DFT results

oxidative addition Co(CO)<sub>3</sub>(g) + HI(g) → CoHI(CO)<sub>3</sub>(g) | ωB97M-V//ωB97X-D3(BJ) | Eckart tunneling correction factor for the highest transition state at 100 °C 1 | Eckart tunneling correction factor for the highest transition state at 200 °C 1 | Eckart tunneling correction factor for the highest transition state at 300 °C 1 | Eckart tunneling correction factor for the highest transition state at 400 °C 1
amorphous InGaZnO<sub>4</sub>, O atom (bonded to 1 In, 1 Ga and 2 Zn; 2.87 Å from the defect) at an O vacancy (charge 0; the missing O was bonded to 1 In, 1 Ga and 2 Zn; nearest metals Ga at 1.5 Å, Zn at 1.7 Å, In at 2.3 Å, Zn at 2.6 Å and Zn at 3.3 Å) | HSE06 on r²SCAN geometries (remark: such values missed their lab check; a learned potential made the glass) | ¹⁷O quadrupole coupling constant (C_Q) 1.14 MHz
uncovered (111) face of platinum, O atom (in Cl2MoO; bonded to Mo) of the adsorbed product of the step MoO2Cl2 → MoOCl2* + O*, adsorbed at an areal density of 0.94/nm² | r²SCAN ΔSCF on r²SCAN+rVV10 geometries (remark: not checked against measurements; the program warned about the relaxation's electronic state; the product may have lower forms) | ΔE<sub>B</sub>(O 1s) relative to Mo-bonded O in MoO<sub>2</sub>Cl<sub>2</sub> gas with the surface's pre-adsorption work function added -2.50 eV | initial-state contribution to the O 1s core-level shift relative to O bonded to Mo in gas-phase MoO<sub>2</sub>Cl<sub>2</sub>, with the work function of the adsorbate-free surface added 0.47 eV | electronic relaxation part of the work-function-corrected oxygen 1s XPS shift vs. O attached to Mo in MoO<sub>2</sub>Cl<sub>2</sub> vapour (Φ of the adsorbate-free surface added) -2.97 eV
β-Si3N4(0001) with 6.0 OH and 6.0 NH per nm², carrying the product of O-H* + Ru(EtCp)2 → O-Ru(EtCp)* + EtCpH, H2 adsorbed, in-plane cell area 1.50 nm² | transition-state theory on ωB97M-V//r²SCAN+rVV10 (remark: not checked against measurements; includes a rearrangement of the surface; the slab has a lower form) | Arrhenius activation energy of molecular desorption at 250 °C 0.31 eV | log10 of the rate coefficient for molecular desorption in s⁻¹ at 150 °C 11.4 | log10 of the rate coefficient for molecular desorption in s⁻¹ at 250 °C 12.1 | log10 of the rate coefficient for molecular desorption in s⁻¹ at 350 °C 12.6 | log10 of the rate coefficient for molecular desorption in s⁻¹ at 450 °C 12.9
NiSi (Pnma), S bound to the Ni vacancy, S with 4 Si and 1 Ni neighbors, incl. vacancy formation, μ_S from H<sub>2</sub>S with H<sub>2</sub> released, μ_Ni from pure Ni | r²SCAN+rVV10 on rescaled r²SCAN geometries (remark: not checked against measurements) | heat of solution without zero-point correction 3.64 eV | zero-point-corrected dissolution energy (zero-point term from r²SCAN) 3.56 eV
reaction SiCl<sub>3</sub>(O<sub>2</sub>CH)(g) → SiCl<sub>3</sub>(g) + O<sub>2</sub>CH(g) | CCSD(T)//ωB97X-D3(BJ) (remark: not checked against measurements) | D_0 5.21 eV
Ru(c-C(CHCH<sub>3</sub>)CHCHCHCHCH)* → Ru* + c-C(CHCH<sub>3</sub>)CHCHCHCHCH* on Ru(0001) | RPBE//rev-vdW-DF2 | forward activation barrier from the adsorbed reactant 0.44 eV
subsurface interstitial F under the Si-terminated C54-TiSi2(111) surface, axes a < b < c, the most weakly bound atom of an adsorbed layer of 10.3 F atoms/nm² (7 per cell), with the others left on the surface, most stable site up to 2.15 Å deep | rev-vdW-DF2 (remark: the clean surface is partly reconstructed; the layer reconstructs the surface, and other reconstructions may be lower) | F local vibrational mode (LVM) frequency, lowest of three, host frozen 236 cm^-1 | middle of three vibrational eigenfrequencies with only the F atom free to move 290 cm^-1 | highest of three vibrational eigenfrequencies with only the F atom free to move 403 cm^-1
Hf(NEt2)4 adsorbed on Si(100)-(2×1), with one H on each dimer atom, coverage 0.42 × 10¹⁴ cm⁻², molecular state | RPBE-D3//r²SCAN+rVV10 (remark: not checked against measurements) | electronic adsorption energy ΔE<sub>ads</sub>, exothermic negative -0.76 eV
O at an interstitial site in amorphous In-Ga-Zn oxide (In:Ga:Zn = 1:3:2 at. ratio), E<sub>F</sub> = E<sub>c</sub>, μ = ½E(O<sub>2</sub>), O_a–O_b peroxo species when q = 0, r(O_a–Ga) = 1.87 Å, r(O_a–Zn) = 2.06, 2.44 Å, r(O_b–Zn) = 1.94, 1.99 Å | HSE (remark: a learned potential made the glass; not checked against measurements, and a related check on crystals missed; one site in one model) | formation energy in charge state 0 1.08 eV | formation energy in charge state -2 -1.08 eV
HF-mediated Si–N bond cleavage in the Si(NH<sub>2</sub>)<sub>2</sub>(OH)-N(SiH<sub>3</sub>)<sub>2</sub> cluster model of SiN_x in water, associative attack at 1 molar etchant, with 3 more water molecules included explicitly | PBE0-D3(BJ)/SMD//B3LYP-D4 (remark: this method missed its lab check) | ΔG<sub>RC</sub> relative to isolated reactants (T = 25 °C) -10.0 kJ mol⁻¹ | Gibbs free energy change at 25 °C from the separated reactants to transition state 1 (Si-F bond-forming step) 17.0 kJ mol⁻¹ | free-energy difference at 25 °C (first intermediate, an adduct, minus separated reactants) -29.1 kJ mol⁻¹ | Gibbs free energy of the second transition state (H transfer) relative to the separated reactants at 25 °C 1.2 kJ mol⁻¹ | free energy of intermediate 2 (an adduct) with respect to the isolated reactants at 25 °C 1.6 kJ mol⁻¹ | free energy of the third transition state (Si–O bond forming, hydrogen transfer) with respect to the isolated reactants at 25 °C 19.1 kJ mol⁻¹
Ni<sub>2</sub>In<sub>3</sub> (P-3m1), DFT-r2SCAN optimised crystal structure | r²SCAN + spin-orbit coupling + Boltzmann transport with a constant mean free path (remark: the same calculation in r2SCAN missed its lab check) | low-field Hall coefficient R<sub>0</sub> for H ∥ a at T = 295 K 1.72 ×10⁻¹⁰ m³/C | low-field ordinary R<sub>H</sub> (295 K, H ∥ c) 3.23 ×10⁻¹⁰ m³/C | ordinary R<sub>H</sub> at 295 K (low-field limit, directional average, negative if electron-like) 2.22 ×10⁻¹⁰ m³/C